First-principles data

Compound  Symmetry  System  Theory  Result
TaNb  Cmmm  (010) surface, 9.3 Å film  GGA-PBEsol  mean distance to the closest neighbouring atom 2.751 angstrom; slab thickness between the outermost nuclei 6.767 angstrom; shortest nearest-neighbor distance 2.749 angstrom
tetragonal PdPb₂  I4/mcm  -  GGA-PBEsol  D(E) averaged from about 0.4 eV below to about 0.4 eV above E_F 0.458 states/eV per atom